Computed values

According to r2SCAN on r2SCAN+rVV10 geometries, the reaction Si-CH3 + H2O → Si-OH + CH4 of one molecule with one Si-CH3 bond in amorphous SiCN:H dielectric whose H atomic fraction is 39% (represented by Si36N22C28H54) (at one 1.86 Å bond picked as typical, with the attacked Si bonded to 2 N and 2 C, and the leaving C to 3 H and 1 Si at angles of 110°, 110° and 113° to the bond) (remark: not checked against measurements; the glass is a bond-switching model) has an energy of the molecule beside the bond before it reacts (relative to the free gas and the empty glass) of -0.34 eV.
At the r2SCAN+rVV10 level, the reaction P-O + HF → P-F + H-O of one molecule with one P-O bond in P-doped amorphous SiO2 (PSG) with eight Si atoms for every P atom (simulation cell Si32P4O74) (at one 1.57 Å bond picked as typical, with the attacked P bonded to 4 O, and the leaving O to 1 P and 1 Si at an angle of 132° to the bond) (remark: not checked against measurements; the glass is a bond-switching model) shows an energy of the molecule beside the bond before it reacts (relative to the free gas and the empty glass) of -0.38 eV.